{"formula": "m-HfO₂", "case": "copper dopant on a hafnium site, charge -3", "xc": "r2SCAN", "remark": "such values missed their lab check", "average initial-state O 1s core-level shift (CLS, binding-energy scale) from pristine bulk for 2 atoms in the shell 2.0 Å from the defect center, lower in value of the shell's 2 environments [eV]": -0.90, "initial-state ΔE_B(O 1s) w.r.t. perfect crystal (one atom at r = 2.0 Å from defect center, higher-valued of 2 site types at this r) [eV]": -0.74, "O 1s binding energy shift relative to defect-free bulk in the initial-state approximation (single atom 2.5 Å from the defect centre) [eV]": -1.18, "O 1s binding energy shift relative to defect-free bulk in the initial-state approximation (single atom 2.8 Å from the defect centre) [eV]": -1.26, "O 1s binding energy shift relative to defect-free bulk in the initial-state approximation (single atom 2.9 Å from the defect centre) [eV]": -1.09, "initial-state O 1s ΔBE referenced to the defect-free host (1 atom, distance to defect center 3.1 Å, algebraic minimum over 2 nonequivalent sites at that distance) [eV]": -1.32}